Computed values

Formula; Symmetry; Case; Theory; Remark; Result
Ta₄PdCo₂Se₁₂; C2/m; r2SCAN structure, axes b < a < c; HSE06; "without dispersion, so weakly bound layers or chains may lie too far apart; its Fermi surface is small, so slight doping could change this greatly; this method found a gap on its coarse mesh, which may be false"; ρ·λ (constant-MFP model, with ρ taken as 3/Tr σ) 178 ×10⁻¹⁶ Ω m²
ReCoB; Pnma; -; r2SCAN + SOC; "not checked against measurements; the lattice has imaginary phonons at 295 K in one or more functionals"; "resistivity–mean free path product for transport along a, constant-λ approximation 28.5 ×10⁻¹⁶ Ω m²; resistivity–mean free path product for transport along b, constant-λ approximation 9.52 ×10⁻¹⁶ Ω m²; (ρ₀λ)_c, constant mean free path 20.2 ×10⁻¹⁶ Ω m²; directionally averaged resistivity–mean free path product, constant-λ approximation 15.8 ×10⁻¹⁶ Ω m²"